Simulation summary

When SnAg2BaSe2S2 (C2, no. 5) (at 300 K) is calculated with r2SCAN+rVV10, the κ_L ∥ a (within one 100 nm grain) is 0.48 W/(m·K), the lattice contribution to the thermal conductivity along b within one grain of size 100 nm is 0.43 W/(m·K) and the intragranular κ_lat along the c axis (grain size 100 nm) is 0.65 W/(m·K).
We ran HSE06 + SOC on holes in ZrP2O6F2 (P-3m1) and found that its Seebeck coefficient α for a doping density of 1e+18/cm³ at 900 K is 748 μV/K, its Seebeck coefficient α for a doping density of 1e+19/cm³ at 900 K is 550 μV/K, its Seebeck coefficient α for a doping density of 1e+20/cm³ at 900 K is 351 μV/K and its Seebeck coefficient α for a doping density of 1e+21/cm³ at 900 K is 156 μV/K.